Calculated properties

Crystal  Symmetry  System  Method  Result
SnGeS2Se2  -  free-standing 2D crystal, ε_xx = +2%, other strain components zero, x ∥ shortest lattice vector  MS2  ionization potential 6.26 eV
GaScO3  No. 161  -  MACE-MPA-0+D3(BJ) (machine-learned potential)  volume 10.7 Å³/atom
YIn3Sc4N8  No. 6  (001) plane strained biaxially by -1.6%  r2SCAN meta-GGA  longest distance from In to its first shell of neighbours 2.355 Å; strain normal to the (001) plane 0.810 %
Li2AuAsS4  No. 111  -  DFT-LDA  computed band gap 0.23 eV